tetragonal CsN3 (I4/mcm), C on N's site
functional: r2SCAN+rVV10, against HSE06's band edges
donor energy level below the bottom of the conduction band: 4.77 eV
acceptor ionization energy: 2.20 eV
depth ΔE of the deepest defect level from the closer of Ec and Ev: 2.20 eV
acceptor-related emission peak energy: 2.58 eV
defect capture barrier Eb (classical): 2.53 eV

ZrSi2O6 (C2/c), N incorporated on the O sublattice (N_O)
functional: r2SCAN, against HSE06's band edges
donor energy level below the bottom of the conduction band: 5.67 eV
depth ΔE of the deepest defect level from the closer of Ec and Ev: 2.66 eV
acceptor ionization energy: 2.66 eV
defect capture barrier Eb (classical): 1.67 eV
acceptor-related emission peak energy: 2.88 eV